CsO6VW (Fddd) by r2SCAN meta-GGA -> formation energy -2.4 eV/atom